Calculations on CsAcMo2O8 (P-3m1) with HSE06 yield a calculated least direct gap of 5.99 eV and a density of 3.87 g/cm³.
Calculations on CrB-type ZrAl (Cmcm) with PBEsol yield a magnetic moment of 0.00 μB per atom.
With DD-r2SCANH with spin-orbit coupling, we obtain for Tl2MgBr4 (I4/mmm) a calculated band gap of 4.68 eV.
Calculations on BaPtSi (I4_1md) with PBE yield a magnetic moment of 0.00 μB per atom.
With r²SCAN, we obtain for NaLiSi2 (C2/c) a magnetic moment of 0.00 μB per atom.
Calculations on Tl3ZnBr5 (Pnma) with r2SCAN+rVV10 yield a density of 6.19 g/cm³, an energy above competing phases of 11 meV/atom and a cohesive energy of 2.78 eV/atom.
Calculations on Rb2BaCaBr6 (Fm-3m) with a fit to the RPA's screening (on r2SCAN's bands) yield an inverse range of the screening of 1.14 Å⁻¹.
With r2SCAN+D4, we obtain for (SOCl2)2(Cl2) (P-1) a formation energy of -0.57 eV per atom.
Calculations on Bi3SbO7 (P-1) with r²SCAN yield an electronic permittivity by r2SCAN of 5.30.
Calculations on SrFe5NbO11 (P6_3mc) with r2SCAN+U yield a largest atomic moment of 3.92 μB, a magnetisation of 0.00 T and a lead of parallel spins over the best other order of -169 meV per magnetic atom.
With r2SCAN+U, we obtain for Ag3Co2F7 (Imm2) a largest atomic moment of 2.60 μB, a magnetisation of 0.00 T and a lead of parallel spins over the best other order of -11 meV per magnetic atom.
With r²SCAN, we obtain for BaSbCl (P4/nmm) a magnetic moment of 0.00 μB per atom.